First-principles data

formula, symmetry, theory, absorption of a small sphere in water (400 to 700 nm) [μm²/μm³], absorption of a small sphere in water (700 to 1350 nm) [μm²/μm³]
Ta2Mo3, P4/mmm, r²SCAN, 12, 4.2
Co3PtSc4, No. 166, r²SCAN, 13, 6.3
Fe2GaO9Sr3, No. 164, r²SCAN+U, 18, 16
Fe2Ga, No. 189, r²SCAN, 17, 5.5